{"compound": "FePS", "space_group": "P2/m", "method": "DFT (r2SCAN)", "average Fe Bader charge [e]": 0.63, "average P Bader charge [e]": -0.20, "average S Bader charge [e]": -0.43}
{"compound": "AlGaPt4Sc2", "space_group": "Amm2", "method": "DFT (r2SCAN)", "elastic constant C11 [GPa]": 310, "elastic constant C12 [GPa]": 142, "elastic constant C13 [GPa]": 117, "elastic constant C22 [GPa]": 177, "elastic constant C23 [GPa]": 136, "elastic constant C33 [GPa]": 196}
{"compound": "Bi4ZrHf", "space_group": "I422", "method": "r²SCAN+rVV10", "size of the Zr NMR quadrupolar coupling C_Q [MHz]": 20.3, "highest pure quadrupole resonance frequency of zirconium [MHz]": 6.10, "principal component of the electric field gradient at the bismuth site [×10²¹ V/m²]": -45.8, "EFG asymmetry (Bi)": 0.70, "size of the Bi NMR quadrupolar coupling C_Q [MHz]": 467, "highest pure quadrupole resonance frequency of bismuth [MHz]": 74.7}
{"compound": "GdHTe", "space_group": "P-6m2", "method": "DFT (r2SCAN)", "average volume per atom [Å^3/atom]": 20}